Computed values

ωB97M-V//ωB97X-D3(BJ) predicts that an intermediate of the gas-phase ligand exchange Ru(C2H5)Cp(CO)2 + Al(CH3)3 → Ru(C2H5)(CH3)(CO)2 + Al(CH3)2Cp (singlet state, after bond formation but before bond cleavage) (remark: not checked against measurements) has an enthalpy relative to the separated reactants at 298 K of 49.4 kJ mol⁻¹. r²SCAN-D4//ωB97X-D3(BJ) gives an intermediate of the gas-phase ligand exchange Sc(Me-amd)3 + BH3 → ScH(Me-amd)2 + BH2N(C(CH3)(NCH3))(CH3) (singlet, with both the old and the new bonds; Me-amd: N,N'-dimethylacetamidinate) (remark: not checked against measurements) an enthalpy relative to the separated reactants at 298 K of -198.9 kJ mol⁻¹. ωB97M-V//ωB97X-D3(BJ) predicts that the encounter complex in the gas-phase protolytic reaction of Ga(CH₃)(NH₂)₂ with NH₃ yielding Ga(NH₂)₃ and CH₄ (singlet state) (remark: not checked against measurements) has an enthalpy relative to the separated reactants at 298 K of -56.8 kJ mol⁻¹. PW6B95-D3(BJ)//ωB97X-D3(BJ) predicts that the reactant complex of the gas-phase abstraction Mo((CH3)3CN)2(N(CH3)2)2 + OH → Mo((CH3)3CN)2(CH3NCH2)(N(CH3)2) + H2O (doublet spin state) (remark: not checked against measurements) has an enthalpy relative to the separated reactants at 298 K of -153.9 kJ mol⁻¹. PW6B95-D3(BJ)//ωB97X-D3(BJ) predicts that the product complex of the gas-phase protolysis Nb((CH3)3CN)(N(CH3)2)3 + N2H4 → Nb((CH3)3CN)(N(CH3)2)2(NH2NH) + HN(CH3)2 (singlet) (remark: not checked against measurements) has an enthalpy relative to the separated reactants at 298 K of -61.8 kJ mol⁻¹. PBE0-D3(BJ)//ωB97X-D3(BJ) predicts that the reactant complex of the gas-phase oxygen transfer Ru(CH3)Cp(CO) + N2O → RuO(CH3)Cp(CO) + N2 (singlet state) (remark: not checked against measurements) has an enthalpy relative to the separated reactants at 298 K of -19.6 kJ mol⁻¹. r²SCAN-D4//ωB97X-D3(BJ) gives the reactant complex of the gas-phase silylation PtCl2(CO)2 + Si2Cl6 → Pt(SiCl3)Cl(CO)2 + SiCl4 (singlet) (remark: not checked against measurements) an enthalpy relative to the separated reactants at 298 K of -16.8 kJ mol⁻¹. PBE0-D3(BJ)//ωB97X-D3(BJ) gives the reactant complex (RC) for the abstraction Ti(CH₃)Cl₃(g) + H(g) → Ti(CH₂)Cl₃(g) + H₂(g) (doublet spin state) (remark: not checked against measurements) an enthalpy relative to the separated reactants at 298 K of -1.2 kJ mol⁻¹.